First-principles data

1. gas-phase protolysis Ti(N(CH3)2)2Cl2 + CH3OH → Ti(N(CH3)2)2(CH3O)Cl + HCl: r2SCAN-D4//ωB97X-D3(BJ) (remark: the same calculation in ωB97M-V missed its lab check on transition metals' reaction enthalpies) H(products) − H(reactants) at 298 K 16.7 kJ mol⁻¹
2. amorphous Ta2O5 surface with OH at an areal density of 4.7 nm⁻², surface O atom (bonded to Ta; accepting an H bond from N; 0.4 Å below the adsorbate-free surface's top heavy atom) beside reacted SiMe3(NMe2) (turned into C5H16NSi (with H from the slab, with no bond to the surface)), at a coverage of 0.79/nm²: HSE06 ΔSCF on r2SCAN+rVV10 geometries (remark: its lab check passed, but had no case like this; one small patch, and a learned potential made the glass; the surface is metastable, as it has a lower form; other products may be lower) O 1s binding energy (referenced to the vacuum level of the adsorbate-free surface, calibrated to one measured line) 534.87 eV, O 1s CLS relative to the substrate component -0.45 eV
3. HfO2 [Pca21], Si on Hf's site next to Si on Hf's site, charge -1, spin 1/2, about C1 symmetry, nucleus: O with 2 Si at 1.69 to 1.81 Å and 1 Hf at 2.53 Å, 1.69 Å from the atom with the most spin: PBEsol on HSE06 geometries (remark: this charge is never the stable one; the electron may be partly the host's own) isotropic hyperfine parameter a for ¹⁷O -83.4 MHz, electron–nuclear dipolar coupling constant T for ¹⁷O (A∥ = A_iso + 2T) -7.49 MHz, spin-up minus spin-down electron count in the atom's Voronoi cell 0.054 electrons
4. interstitial Ag in organosilicate glass (SiCOH) where methyl groups number one-third of the Si atoms, in charge state -1, EF = (E_VBM + E_CBM)/2, averaged over the most favourable site per cell: PBEsol on r2SCAN geometries (remark: not checked against measurements; the glass is a bond-switching model) solution energy referenced to bulk Ag 4.17 eV, incorporation energy relative to an isolated Ag atom 1.09 eV
5. bond-breaking step RhH(CO)4* → Rh(CO)4* + hydrogen adatom on rhodium (111) with a preadsorbed CO density of 6.0 nm⁻², in-plane cell area 1.01 nm²: rev-vdW-DF2 (remark: this method missed its lab check on clean surfaces' barriers; a ligand is bound by another atom than usual; the layer rearranges into a higher form than its reference, and a lower one may exist) reverse reaction barrier with respect to separately adsorbed products 1.00 eV
6. ZrO2 (Pca2₁), coherent (nucleation-free) switching with polar-spacer role reversal, (101) film, -2% biaxial strain: r2SCAN (remark: not checked against measurements) polarization reversal barrier 31.8 meV per formula unit, switched charge density along c divided by two (Ps) 56.5 μC/cm2
7. H-terminated Si(110) (one H per top Si atom) with 4.8 HCl per nm² adsorbed, reaction HCl(g) → HCl(surface, split or whole), surface area of 1.25 nm² per cell: HSE06//r2SCAN+rVV10 (remark: r2SCAN+rVV10 missed its lab check on metals; a rebuilt layer, which a real surface needn't reach) mean reaction energy between 3.2 nm⁻² and this coverage -0.43 eV
8. Ru2Al3 [I4/mmm], free-standing 0.63 nm diameter [100] nanowire, 7 atoms per repeat, as Al4Ru3, 300 K, current along the wire: PBEsol on rescaled r2SCAN geometries (remark: not checked against measurements; its moments gain little, and may vanish with more k-points) conductance in the ballistic limit (Fermi energy shifted by -0.2 eV) 6.75 G₀, conductance in the ballistic limit (Fermi energy shifted by -0.1 eV) 5.28 G₀, conductance in the ballistic limit (Fermi energy shifted by +0.1 eV) 2.80 G₀, conductance in the ballistic limit (Fermi energy shifted by +0.2 eV) 2.98 G₀
9. the reaction cyclo[C(O)CCHCHCHCH]* → cyclo[C(O)CCCHCHCH]* + H* on Ir(100): RPBE//rev-vdW-DF2 (remark: not checked against measurements) surface reaction energy ΔE, each adsorbate in its own cell -0.15 eV
10. rock salt AlN with Be on 4.17% of the cation sites and Si on 4.17% of the cation sites, stress-free, one quasi-random Al44Be2Si2N48 cell: LDA (remark: the same calculation in r2SCAN+rVV10 missed its lab check) energy difference from the wurtzite phase, E − E_wurtzite 241.9 meV per formula unit
11. S-substituted 4H-SiC (P63mc, dopant concentration 7.6×10²⁰ cm⁻³, 1.56% of C positions), dopants neutral and periodically repeated, site with 4 Si nearest neighbours (hexagonal), cell held at the undoped r2SCAN lattice, Wyckoff site symmetry m, SOC off: r2SCAN (remark: not checked against measurements; another form is close in energy, and other methods may prefer it; other states lie between the host-like edges) theoretical energy gap change due to doping, between the band edges of host character -0.014 eV
12. clean Ag(111) single-crystal surface, ordered monolayer of the phosphonic acid C11H26NO3P (R-PO(OH)2 → RPO3H* + ½ H2, R = 11-aminoundecyl), surface density 3.97 molecules per nm², 2 in each cell: BEEF-vdW on rev-vdW-DF2 geometries (remark: this kind of calculation missed its lab check; such changes were mostly too negative) work function difference (coated minus uncoated) -0.87 eV
13. uncovered (100) face of copper, C atom (bonded to O and Mo, and to 2 Cu of the surface; one of 2 alike) of intact adsorbed Mo(CO)6, at a coverage of 0.99/nm²: RPBE ΔSCF on r2SCAN+rVV10 geometries (remark: not checked against measurements; at best metastable, as a reacted form is lower) C 1s core-level shift (work function of the adsorbate-free surface added) with respect to C bound to O and Mo in gaseous molybdenum hexacarbonyl -3.37 eV
14. amorphous gallium zinc oxide with an atomic Ga:Zn ratio of 1:5, O atom (neighbours Ga at 1.83 Å (which has 4 O), Zn at 1.92 Å (4 O), Zn at 2.03 Å (4 O), Zn at 2.14 Å (3 O); 2.46 Å from the defect) at an O vacancy (charge 0; the missing O was bonded to 1 Ga and 2 Zn; nearest metals Zn at 1.6 Å, Zn at 1.6 Å, Ga at 2.4 Å, Zn at 2.7 Å and Zn at 2.8 Å): r2SCAN with half a core hole (remark: such values missed their lab check; a learned potential made the glass) O K-edge XANES onset shift (same atom, with defect minus without) -0.34 eV, change in oxygen K-edge X-ray absorption centroid energy from that of the same atom without the defect -0.27 eV
15. bilayer with HfSe2 below and SnSSe above, AbC CaB stacking, SnSSe layered Se-Sn-S from the bottom, stacking listed bottom to top, anions in uppercase, layers strained to a common in-plane lattice constant: LDA (remark: not checked against measurements) relative stacking energy (AbC AbC taken as zero) 81.72 meV per unit cell, perpendicular distance between facing atomic planes of neighbouring layers 3.567 angstrom, dipole potential step (upper vacuum relative to lower vacuum) -170.1 mV
16. O_i near the SiO2/Si3N4 interface, depth of 1.4 Å in amorphous Si3N4 from interface 2, 2 Si neighbor(s) in charge state +2, 2 Si neighbor(s) in charge state -2: HISS (remark: one site in one model; includes a wider rearrangement of the stack; the defect moves or rebonds away from this site; not converged with the cell's size; its depth differs with its charge; the same calculation in HSE06 missed its lab check) effective correlation energy U (negative for negative-U behavior), charge state +1 0.65 eV
17. the reaction Mo(NH3)P(PF3)* → Mo(NH3)(PF3)* + P* on Mo/N-terminated β-Mo2N(001): harmonic transition-state theory on r2SCAN+rVV10//rev-vdW-DF2 (remark: the same calculation in rev-vdW-DF2 missed its lab check on barriers) log10 k_fwd (s⁻¹) at 200 °C 3.8, log10 k_fwd (s⁻¹) at 300 °C 5.4, log10 k_fwd (s⁻¹) at 400 °C 6.5, log10 of the reverse rate constant in s⁻¹ at 300 °C, per site at unit coverages 10.1
18. Ga vacancy near the interface of Si3N4 on the polar faces of Al0.25Ga0.75N, IF 1, metal-face (0001) Al0.25Ga0.75N against Si3N4, depth 3.2 Å in Al0.25Ga0.75N, NN: 4 N: HSE06 (remark: one site in one model) total spin magnetic moment (q = -3) 0.00 μ_B, minimum N–N distance across the vacancy (q = -3) 3.47 angstrom
19. amorphous GeO2, reaction Ge-O + CH3OH → Ge-OCH3 + H-O of one molecule with one Ge-O bond, at one 1.76 Å bond picked as typical, with the attacked Ge bonded to 4 O, and the leaving O to 2 Ge at an angle of 126° to the bond: rev-vdW-DF2 on r2SCAN+rVV10 geometries (remark: barely checked against measurements; a learned potential made the glass; probably about 0.2 eV too low, to judge by coupled cluster on molecules; the attacked bond doesn't fully break) ΔE‡ (relative to the separated gas molecule and glass) 0.93 eV, barrier height from the molecule's lowest-energy configuration adjacent to the bond 1.45 eV
20. low quartz (silica), H interstitial defect next to a Zr dopant on a Si site, ground-state configuration in each charge state: DD-r2SCAN (remark: not checked against measurements) (+/−) defect level above the top of the valence band 6.66 eV, pressure coefficient of the energy separation from the VBM up to the (+1/-1) level 41 meV/GPa, ∂(E_CBM − ε(+1/-1))/∂P 88 meV/GPa
21. intermediate in the aqueous cleavage of the Si-O bond of Si(OSiH3)(OH)2-OH (a cluster model of SiO2) by OH⁻, 3 further explicit waters, etchant at 1 mol/L, associative path; at this point: adduct: B3LYP-D4/C-PCM internuclear distance of the scissile Si–O bond to the leaving group 1.691 angstrom
22. a-InGaZnO (In:Ga:Zn = 2:3:1), In atom (bonded to 5 O at 2.04 to 2.14 Å), melt-quench model no. 4, without defects: r2SCAN with semicore states (remark: such values missed their lab check, which had only other elements; a learned potential made the glass) ¹¹⁵In NMR quadrupolar coupling parameter C_Q 194 MHz
23. Ta_Ge-doped rutile-type GeO2 (P42/mnm) at 2.08% Ge-site occupancy (7.5×10^20 cm^-3), periodic neutral impurities, r2SCAN lattice of the undoped host, spin-orbit coupling neglected: r2SCAN (remark: not checked against measurements; one dopant per cell can't show mixed charge states; dopant states pin the Fermi level, so the carrier count is an estimate) number of free electrons per dopant atom 0.27
24. a-InGaZnO (In:Ga:Zn = 2:1:3), O atom (bonded to 2 In, 1 Ga and 1 Zn; to 2 In and 1 Zn without the defect; 3.67 Å from the defect) at interstitial H (charge -1; as H on metal; nearest metals Zn at 1.5 Å, Zn at 1.8 Å, Zn at 1.9 Å, Zn at 2.9 Å and Zn at 3.4 Å): r2SCAN (remark: not checked against measurements; a learned potential made the glass; usually not the lowest form at this charge; includes a lasting rearrangement of the glass; without the cell's charged background, about 0.2 eV higher per unit of positive charge; with the core hole its sign may differ) initial-state O 1s core-level binding energy shift relative to the O average in the defect-free film -0.55 eV, O 1s BE shift (initial state only, same atom, defective minus pristine) -0.57 eV
25. isolated Cr adatom at the A-type step (square microfacet) of Co(0001): r2SCAN+rVV10 (remark: this method missed its lab check on metal adatoms; functionals disagree on its spin) E_ads(step foot) relative to the gas-phase atom (negative = exothermic) -3.337 eV
26. MgZnSe2 [P-4m2], F dopant on a Se site, ordered phase of the alloy, optimal growth conditions for incorporation, chemical potentials of -5.17 eV (F) and -1.66 eV (Se) relative to their elemental references: r2SCAN+rVV10 with HSE06 band edges (remark: not checked against measurements) formation energy (charge +1, Fermi level at VBM) -0.28 eV, formation energy (charge -1, Fermi level at VBM) 4.51 eV, formation energy for EF in the middle of the band gap 1.19 eV
27. N at the coincidence interface of Mo(110) with two sheets of graphene, one solute atom per 1.12 nm², matched at 16:22 surface cells, rotated by 6.2°, graphene strained by -0.1% and -2.6%: r2SCAN+rVV10 (remark: the same calculation in r2SCAN missed its lab check; an idealized interface, with no sites tried inside the graphene; may not be fully relaxed) change in ideal cleavage energy per impurity atom with the impurity staying on graphene (Rice–Wang, negative if weakening) 5.22 eV, ΔW_sep per area, solute on the graphene fracture surface 0.75 J/m2
28. PH3 adsorbed on GaN(0001), with three F for every four top Ga atoms, coverage 0.95 per nm², intact: HSE06-D3//r2SCAN+rVV10 (remark: not checked against measurements; the slab has an unscreened polarization field; a bond of the surface opens) adsorption energy (negative if bound) -2.01 eV
29. amorphous gallium zinc oxide with an atomic Ga:Zn ratio of 5:1, Ga atom (bonded to 4 O; to 5 O without the defect; 2.27 Å from the defect) at an O vacancy holding one H (charge +1; as H on metal; the missing O was bonded to 3 Ga; nearest metals Ga at 1.9 Å, Ga at 2.0 Å, Ga at 2.3 Å, Ga at 3.4 Å and Ga at 3.4 Å): HSE06 on r2SCAN geometries (remark: such values missed their lab check; a learned potential made the glass; the sign means little, as η is near 1) ⁷¹Ga C_Q -14.4 MHz
30. uncovered (111) face of palladium, C atom (in C2H5; bonded to 3 H and C; one of 2 alike) of reacted GaEt3 (split into C2H5Ga (on Pd) and 2 × C2H5 (on Pd)), at a coverage of 0.95/nm²: PBEsol ΔSCF on r2SCAN+rVV10 geometries (remark: its lab check passed, but had no case like this; other products may be lower) EB(C 1s) (EF = 0, calibrated to one experimental line) 283.89 eV
31. gas-phase ligand exchange MoHCp(CO)3 + Zn(C2H5)2 → Mo(C2H5)Cp(CO)3 + ZnH(C2H5): ωB97M-V//ωB97X-D3(BJ) (remark: not checked against measurements) H(products) − H(reactants) at 298 K 53.5 kJ mol⁻¹, ΔGr at 1 bar and 100 °C 61.7 kJ mol⁻¹, ΔGr at 1 bar and 200 °C 63.1 kJ mol⁻¹, ΔGr at 1 bar and 300 °C 64.5 kJ mol⁻¹, ΔGr at 1 bar and 400 °C 65.7 kJ mol⁻¹
32. Mg diffusion along the coincidence interface of Cu(111) with two sheets of graphene, cell matching 12:13, misorientation 16.1°, strain on graphene -1.5%/-1.5%: RPBE+D4 (remark: the same calculation in r2SCAN missed its lab check; an idealized interface; its electronic state is unsure; its dispersion energy is unsure) Arrhenius activation energy for diffusion along [-101], including any point-defect formation term 1.41 eV, Arrhenius activation energy for diffusion along [1-21], including any point-defect formation term 1.41 eV, activation energy in the easiest direction minus the bulk value -0.93 eV, activation energy of the triple product sδD_gb minus that of bulk diffusion (easiest direction) -2.01 eV